Calculated properties

r2SCAN meta-GGA run on rhombohedral ZnNa₄P₂ (R3̄m) finished: E_f = -0.51 eV per atom
GGA-PBEsol run on hexagonal Al₂Ag₄TiHf (P6̄m2) finished: E_f = -0.08 eV per atom
GGA-PBEsol run on orthorhombic Al₂InZnSr (Imm2) finished: E_f = -0.28 eV per atom
r2SCAN meta-GGA run on trigonal Cu₈Pt₃Ni (P3̄m1) finished: E_f = -0.09 eV per atom
DFT-LDA run on monoclinic HfCu₂Ba₂Se₅ (C2/m) (remark: doubtful: it includes the strain energy of another functional's geometry) finished: E_f = -1.30 eV per atom
r2SCAN+D3(BJ)-ATM run on monoclinic Bi₃Al₃Cd₂ZnS₃ (Cm) finished: E_f = -0.43 eV per atom
DFT-LDA run on KSbS (P21/m) (remark: doubtful: it includes the strain energy of another functional's geometry) finished: E_f = -0.67 eV per atom
r2SCAN meta-GGA run on trigonal TiPbTeO₆ (P312) finished: E_f = -1.93 eV per atom
r2SCAN+D4 run on orthorhombic LiO₂Cl (Cmcm) finished: E_f = -0.78 eV per atom
r2SCAN meta-GGA run on monoclinic Y₂SeS₂ (C2/c) finished: E_f = -2.35 eV per atom
SG4 run on Mg2CdSnS4 (R3m) finished: E_f = -0.91 eV per atom
AM05 run on rhombohedral MnV₃Hf₂ (R3̄m) finished: E_f = -0.15 eV per atom
AM05 run on rhombohedral AlIn₃N₃Sb (R3m) finished: E_f = -0.13 eV per atom
BEEF-vdW run on monoclinic AuAgNi₈ (P2/m) finished: E_f = 0.16 eV per atom
PET-OMAD-S (machine-learned potential) run on cubic PbAlPt (F4̄3m) finished: E_f = -0.34 eV per atom
r2SCAN+rVV10 run on hexagonal Pb₂Cr (P6₂22) (remark: not the ground state; doubtful: it includes the strain energy of another functional's geometry) finished: E_f = 0.34 eV per atom
rev-vdW-DF2 run on orthorhombic Ag₃Cu₃Pt₂ (Fmmm) finished: E_f = 0.00 eV per atom
MACE-MPA-0 (machine-learned potential) run on hexagonal SnCu₃ (P6₃/mmc) finished: E_f = 0.01 eV per atom [measured: SnCu3 (ε): formation enthalpy = -30 kJ/mol]
HSE06 hybrid DFT run on rhombohedral Ga₄InSb₃As₂ (R3m) finished: E_f = -0.26 eV per atom
DFT-LDA run on orthorhombic Ge₃Al₅ (Cmmm) finished: E_f = 0.10 eV per atom
r2SCAN meta-GGA run on trigonal Pb₂GeSe₂Te (P3m1) finished: E_f = -0.43 eV per atom
HSE06 hybrid DFT run on Ta3Ti2CN4 (P-6m2) (remark: doubtful: it includes the strain energy of another functional's geometry) finished: E_f = -1.13 eV per atom
r2SCAN meta-GGA run on monoclinic ordered Hf₁.₂₅Zr₀.₇₅O (Cm) finished: E_f = -1.91 eV per atom
HSE06 hybrid DFT run on tetragonal ZnInTi₂ (P4/mmm) (remark: doubtful: it includes the strain energy of another functional's geometry) finished: E_f = -0.16 eV per atom